Computed values

- MgZn₃Se₄ [P-43m, #215], Sc_Mg, an ordered alloy: r2SCAN with HSE06 band edges + a polaron self-interaction correction (remark: less sure for a partly filled d or f shell; the host's gap may be too narrow; this method missed its lab check) transition level above valence band (+1/0) 2.42 eV, transition level below conduction band (+1/0) 0.22 eV
- SiH₂Cl adsorbed on the Br-precovered (6.5 nm⁻²), Si-terminated (112) surface of tetragonal MoSi₂, 1.24 nm² cell: r2SCAN+rVV10//rev-vdW-DF2 (remark: the same calculation in rev-vdW-DF2 missed its lab check on clean surfaces; the surface itself rearranges; the layer rearranges into a higher form than its reference, and a lower one may exist; an adsorbed state may be short-lived; the layer has a lower arrangement that the search missed) change in adsorption energy from the clean surface (positive if weaker) 0.83 eV
- gaseous HfMeF, name: fluoro(methyl)hafnium: binary-encounter-Bethe (BEB) theory on G0W0 levels//ωB97X-D3(BJ) (remark: not checked against measurements; the spin-orbit correction may lower a closed shell slightly too much) electron-impact ionization rate coefficient (Maxwellian electrons, kT = 2 eV) 1.3e-15 m³/s, electron-impact ionization rate coefficient (Maxwellian electrons, kT = 3 eV) 6.1e-15 m³/s, electron-impact ionization rate coefficient (Maxwellian electrons, kT = 5 eV) 2.5e-14 m³/s, electron-impact ionization rate coefficient (Maxwellian electrons, kT = 10 eV) 9.2e-14 m³/s
- hafnium zirconate [Pc, #7], nearest-neighbor La_Zr–C_O pair, polar orthorhombic phase, Hf and Zr in alternate (001) planes, charge -1, on the O site with 2 Hf at 2.13 to 2.25 Å and 2 Zr at 2.13 to 2.26 Å, atom: C with 1 O at 1.57 Å, 2 Hf at 2.12 to 2.36 Å, 1 Zr at 2.13 Å and 1 La at 2.47 Å, part of the defect: PBEsol ΔSCF on r2SCAN geometries (remark: such values missed their lab check) core-level C 1s binding-energy shift (relative to C on O's site at charge -2) 2.47 eV
- 2H-MoTe2 [P63/mmc], interstitial Ag: r2SCAN+rVV10 Bader charge of the Ag atom (defect charge +1) 0.22 e, Bader charge of the Ag atom (defect charge 0) 0.13 e
- amorphous 2:3:1 indium-gallium-zinc oxide, O atom (bonded to 2 In, 1 Ga and 1 Zn; to 2 In and 1 Zn without the defect; 2.67 Å from the defect) at an O vacancy holding one H (charge +1; as H on metal; the missing O was bonded to 1 In and 2 Ga; nearest metals Ga at 1.6 Å, In at 2.5 Å, Ga at 2.8 Å, Ga at 2.8 Å and In at 3.2 Å): r2SCAN (remark: not checked against measurements; a learned potential made the glass; includes a lasting rearrangement of the glass; without the cell's charged background, about 0.2 eV higher per unit of positive charge; with the core hole its sign may differ) initial-state O 1s binding-energy shift (relative to its element's mean in the defect-free film) 0.20 eV, initial-state O 1s binding-energy shift (relative to the same atom without the defect) 0.30 eV
- slab of Al₀.₂₅Ga₀.₇₅N with Si₃N₄-covered polar faces, N atom (bonded to 2 Al at 1.83 to 2.02 Å and 2 Ga at 1.90 Å; 4.6 Å from the defect's centre; 1.3 Å into the Al0.25Ga0.75N from the interface at the N face (000-1) of Al0.25Ga0.75N) at an N vacancy (charge 0; spin moment 1 μB; 5.8 Å into the Al0.25Ga0.75N from the interface at the N face (000-1) of Al0.25Ga0.75N) in a stack: PBEsol ΔSCF on HSE06 geometries (remark: atoms' shifts narrowly missed their lab check; one small model of the interface; the mean of any spin-split line) core-level N 1s binding-energy shift (relative to the same atom without the defect) 0.81 eV
- tetragonal rutile tin(IV) oxide, C_O, net spin 1 μB at charge +3 and 0 μB at charge +2: r2SCAN (remark: it has rearranged away from the named sites; the same atoms are lower as another defect; this method missed its lab check) transition level above valence band (+3/+2) 1.20 eV, transition level below conduction band (+3/+2) 0.58 eV
- Ru occupying Cu sites at the (211) twin boundary of θ-CuAl₂, one solute atom per 0.74 nm²: r2SCAN (remark: not checked against measurements) segregation energy from a substitutional site in bulk CuAl2 (negative if bound) (most stable site) -0.36 eV
- S adatom on free-standing monolayer InSe: HSE06 (remark: the carrier is lower when delocalised; the same atoms are lower as another defect; such values missed their lab check) transition level above valence band (0/-1) 2.72 eV, transition level below conduction band (0/-1) -0.45 eV, transition level relative to the vacuum level (0/-1) -3.71 eV
- Si(100)-(2×1) with two F atoms per dimer, one at each end, C atom (bonded to 3 H and Al; one of 2 alike) of intact adsorbed AlMe2(OiPr), coverage 0.85 per nm²: r2SCAN ΔSCF on r2SCAN+rVV10 geometries (remark: not checked against measurements; at best metastable, as a reacted form is lower) core-level C 1s binding-energy shift (relative to C bonded to 3 H and Al in gaseous AlMe2(OiPr)) 0.09 eV, initial-state part of the C 1s shift (relative to C bonded to 3 H and Al in gaseous AlMe2(OiPr)) 1.24 eV, final-state (screening) part of the C 1s shift (relative to C bonded to 3 H and Al in gaseous AlMe2(OiPr)) -1.15 eV
- 4H-carborundum, nearest-neighbor S_C–N_C pair, 4H polytype, charge +1, on the C site with 4 Si at 1.88 to 1.90 Å and the C site with 4 Si at 1.89 Å, atom: N with 4 Si at 1.82 to 2.06 Å, part of the defect: PBEsol ΔSCF on r2SCAN geometries (remark: such values missed their lab check) core-level N 1s binding-energy shift (relative to N on C's site at charge +1) -0.76 eV